Simulation summary

With HISS, we obtain for a W-for-Hf substitution (W_{Hf}) in monoclinic HfO2 (net magnetization 1 μB (q = +1), 2 μB (q = 0)) (remark: this method missed its lab check) a (+1/0) defect level above the top of the valence band of 3.89 eV and a (+1/0) defect level below the bottom of the conduction band of 2.68 eV. With DD-RSH-CAM, we obtain for a Ta-for-Zn substitution (Ta_{Zn}) in ZnTe (remark: spin-orbit coupling matters here, and is left out; less sure for a partly filled d or f shell) a (+2/+1) defect level above the top of the valence band of 0.30 eV, a (+2/+1) defect level below the bottom of the conduction band of 2.51 eV, a (+1/0) defect level above the top of the valence band of 1.82 eV, a (+1/0) defect level below the bottom of the conduction band of 0.99 eV, a (0/-1) defect level above the top of the valence band of 2.27 eV and a (0/-1) defect level below the bottom of the conduction band of 0.54 eV.